HfK<sub>2</sub>TeO<sub>6</sub> (Fm-3m) (uniaxially strained by +2.4% along [001]) was studied in r2SCAN+D3(BJ), where its strain-induced change in total energy equals 7.906 meV per atom and its σ (uniaxial, tension positive) equals 7.972 GPa.
Within PBEsol, TaTlK<sub>2</sub>Se<sub>4</sub> (I-42m) (-1.2% isotropic strain within the (001) plane) is found to have a strain-induced change in total energy of 1.174 meV per atom and an average in-plane normal stress (+ tensile, − compressive) of -0.524 GPa.
Sn<sub>3</sub>Ge<sub>8</sub>Pb (P3m1) (-2.25% biaxial strain parallel to (11-20), zero out-of-plane strain) was studied in MACE-MPA-0 (machine-learned potential), where its strain-induced change in total energy equals 12.42 meV per atom and its average in-plane normal stress (+ tensile, − compressive) equals -3.448 GPa.
Sn4GeSi3 (R3m) (+2.25% shear strain between [1-100] and [0001]) was studied in HISS, where its strain-induced change in total energy equals 1.578 meV per atom and its τ equals 0.836 GPa.
GaLi<sub>2</sub> (Cmcm) (uniaxially strained by -2% along [010]) was studied in PET-MAD-S 1.6 (machine-learned potential), where its strain-induced change in total energy equals 0.680 meV per atom and its σ (uniaxial, tension positive) equals -0.754 GPa.
Within vdW-DF-cx, Li<sub>2</sub>RbSbBr<sub>6</sub> (R-3) (+0.8% isotropic strain within the (0001) plane) is found to have a strain-induced change in total energy of 0.482 meV per atom and an average in-plane normal stress (+ tensile, − compressive) of 0.291 GPa.
ferroelectric TaLiO<sub>3</sub> (uniaxially strained by +3% along [0001]) was studied in PBEsol, where its strain-induced change in total energy equals 6.494 meV per atom and its σ (uniaxial, tension positive) equals 6.673 GPa.
Within r2SCAN+rVV10, ordered Si<sub>0.25</sub>Ge<sub>0.75</sub> (R3m) (+1.5% isotropic strain within the (0001) plane) is found to have a strain-induced change in total energy of 5.866 meV per atom and an average in-plane normal stress (+ tensile, − compressive) of 2.784 GPa.
CoNi3 (R-3m) (+2.4% biaxial strain in the (0001) plane) was studied in EAM (force field), where its strain-induced change in total energy equals 10.81 meV per atom and its average in-plane normal stress (+ tensile, − compressive) equals 6.372 GPa.
β-PbO<sub>2</sub> (P4<sub>2</sub>/mnm) (+1.2% isotropic strain within the (100) plane) was studied in LDA, where its strain-induced change in total energy equals 1.656 meV per atom and its average in-plane normal stress (+ tensile, − compressive) equals 1.767 GPa.
Within PBEsol, L10 MnPt (uniaxially strained by -0.8% along [001]) is found to have a strain-induced change in total energy of 0.450 meV per atom and a σ (uniaxial, tension positive) of -1.341 GPa.
NiTiGe (Pnma) (uniaxially strained by -2% along [010]) was studied in MACE-MPA-0 (machine-learned potential), where its strain-induced change in total energy equals 2.182 meV per atom and its σ (uniaxial, tension positive) equals -2.447 GPa.
Within r2SCAN, LiTlCl2 (Cmcm) (-3% biaxial strain in the (010) plane) is found to have a strain-induced change in total energy of 4.186 meV per atom and an average in-plane normal stress (+ tensile, − compressive) of -0.901 GPa.
Within PBEsol, alpha-GaAgO<sub>2</sub> (applied [1-100]–[11-20] shear of +4.5%) is found to have a strain-induced change in total energy of 5.862 meV per atom and a τ of 3.486 GPa.
Within PBEsol, YFrSe<sub>2</sub> (R-3m) (uniaxially strained by +0.8% along [11-20]) is found to have a strain-induced change in total energy of 0.333 meV per atom and a σ (uniaxial, tension positive) of 0.421 GPa.
Y2H2SeS3 (Pm) (-0.75% uniaxial strain along [010]) was studied in r2SCAN+D3(BJ), where its strain-induced change in total energy equals 0.295 meV per atom and its σ (uniaxial, tension positive) equals -0.592 GPa.
Within r2SCAN+rVV10, AlN (Fm-3m) (-2% biaxial strain in the (110) plane) is found to have a strain-induced change in total energy of 15.71 meV per atom and an average in-plane normal stress (+ tensile, − compressive) of -15.87 GPa.
Within WC, BaScGeF (P4/nmm) (+2% biaxial strain in the (110) plane, other dimensions held) is found to have a strain-induced change in total energy of 5.446 meV per atom and an average in-plane normal stress (+ tensile, − compressive) of 1.827 GPa.
InSc<sub>2</sub>N<sub>3</sub> (Immm) (uniaxially strained by +1% along [100]) was studied in PBEsol, where its strain-induced change in total energy equals 1.190 meV per atom and its σ (uniaxial, tension positive) equals 3.454 GPa.
Within TM, AlGaCdSSe<sub>3</sub> (P1) (-1% isotropic strain within the (001) plane) is found to have a strain-induced change in total energy of 0.744 meV per atom and an average in-plane normal stress (+ tensile, − compressive) of -0.448 GPa.
Within PET-OMAD-S (machine-learned potential), Mg2SeTe (R-3m) (-2.4% biaxial strain in the (0001) plane) is found to have a strain-induced change in total energy of 8.902 meV per atom and an average in-plane normal stress (+ tensile, − compressive) of -2.644 GPa.
D022 Pd<sub>3</sub>V (I4/mmm) (-1% isotropic strain within the (001) plane) was studied in MACE-MPA-0 (machine-learned potential), where its strain-induced change in total energy equals 2.169 meV per atom and its average in-plane normal stress (+ tensile, − compressive) equals -2.411 GPa.
Within GFN1-xTB (tight binding), GaO (Immm) (+4.5% biaxial strain in the (001) plane, other dimensions held) (remark: doubtful: it relaxed to a cell whose proportions differ from the given one's by over 8%) is found to have a strain-induced change in total energy of 31.79 meV per atom and an average in-plane normal stress (+ tensile, − compressive) of 7.173 GPa.
ordered Sc<sub>0.5</sub>Al<sub>0.5</sub>N (P4/mmm) (+3.6% biaxial strain parallel to (001), zero out-of-plane strain) was studied in WC, where its strain-induced change in total energy equals 38.02 meV per atom and its average in-plane normal stress (+ tensile, − compressive) equals 15.62 GPa.
MoP<sub>2</sub> (Cmc2<sub>1</sub>) (-2% isotropic strain within the (100) plane) was studied in PET-MAD-S 1.6 (machine-learned potential), where its strain-induced change in total energy equals 13.41 meV per atom and its average in-plane normal stress (+ tensile, − compressive) equals -7.763 GPa.
Within PET-OMat-S (machine-learned potential), NiNaO<sub>2</sub> (P2<sub>1</sub>/c) (applied [100]–[010] shear of +1.5%) is found to have a strain-induced change in total energy of 0.394 meV per atom and a τ of 0.819 GPa.
Ga<sub>2</sub>Te<sub>3</sub> (I4<sub>1</sub>md) (+1.5% biaxial strain parallel to (001), zero out-of-plane strain) was studied in PET-MAD-S 1.6 (machine-learned potential), where its strain-induced change in total energy equals 2.967 meV per atom and its average in-plane normal stress (+ tensile, − compressive) equals 0.869 GPa.
ordered Cd<sub>0.2</sub>Zn<sub>0.8</sub>Se (R3m) (-1.5% isotropic strain within the (0001) plane) was studied in Stillinger-Weber (force field), where its strain-induced change in total energy equals 4.059 meV per atom and its average in-plane normal stress (+ tensile, − compressive) equals -1.797 GPa.
MgCdS2 (R3m) (+1% uniaxial strain along [0001]) was studied in revTPSS, where its strain-induced change in total energy equals 0.473 meV per atom and its σ (uniaxial, tension positive) equals 0.674 GPa.
Within PBEsol, BaYCuSe3 (Cmcm) (-3% biaxial strain in the (001) plane) is found to have a strain-induced change in total energy of 17.31 meV per atom and an average in-plane normal stress (+ tensile, − compressive) of -3.941 GPa.
Al<sub>3</sub>PSb<sub>2</sub> (I-4m2) (+0.5% isotropic strain within the (110) plane) was studied in vdW-DF-C09, where its strain-induced change in total energy equals 0.373 meV per atom and its average in-plane normal stress (+ tensile, − compressive) equals 0.444 GPa.
Within r2SCAN+D3(BJ), ZrO<sub>2</sub> (P4<sub>2</sub>/nmc) (applied [100]–[001] shear of +3%) is found to have a strain-induced change in total energy of 1.058 meV per atom and a τ of 0.993 GPa.